Simulation summary

Boltzmann equation in PBEsol run on BaY2F8 (space group C2/m), temperature: 300 finished: PBEsol-BTE ⟨κ_lat⟩ at 300 K = 2.34 W/m-K [experimental value: thermal conductivity = 3.5 W/(m K) (monoclinic, 300 K)]
Boltzmann equation in PBEsol run on Li2MgPdO3 (space group Pmmn), temperature: 300 finished: PBEsol-BTE ⟨κ_lat⟩ at 300 K = 12.71 W/m-K, phonon thermal conductivity κ_ph in the direction where it is lowest, from the Boltzmann equation with the PBEsol functional at 300 K = 5.14 W/m-K, ratio of κ_ph in the most conductive direction to that in the least conductive (300 K, Boltzmann equation, PBEsol) = 4.84, average fractional linewidth Γ/ω at T = 300 K from the phonon BTE with PBEsol force constants = 1.9 %, κ_C/(κ_P + κ_C) at T = 300 K (PBEsol phonon BTE) = 3 %
Boltzmann equation in PBEsol run on BaSrB4C4 (space group I422), temperature: 300 finished: PBEsol-BTE ⟨κ_lat⟩ at 300 K = 17.98 W/m-K
Boltzmann equation in PBEsol run on YCuSe2 (space group P3m1) finished: PBEsol-BTE ⟨κ_lat⟩ at 300 K = 4.41 W/m-K
Boltzmann equation in PBEsol run on Th2O2NF (space group R-3m), temperature: 300 finished: PBEsol-BTE ⟨κ_lat⟩ at 300 K = 8.90 W/m-K